DFT results

crystal  system  functional  remark  result
P on Zr's site in amorphous Zr41Si11N48  mean over sites  RPBE on r²SCAN geometries  not checked against measurements; a learned potential made the glass; some hops differ from the host atom's; some hops don't start from their lowest state; sites were chosen for an easy hop of the host's atom  energy gained on bringing a Zr vacancy from far away to a neighbouring site 0.12 eV; difference in vacancy-mediated diffusion activation energy from Zr self-diffusion, taken as barrier difference less vacancy binding energy -1.03 eV
Pd-for-Zr substitution in amorphous Zr41Si11N48  mean over sites  RPBE on r²SCAN geometries  not checked against measurements; a learned potential made the glass; some hops differ from the host atom's; some hops don't start from their lowest state; sites were chosen for an easy hop of the host's atom  energy gained on bringing a Zr vacancy from far away to a neighbouring site -0.75 eV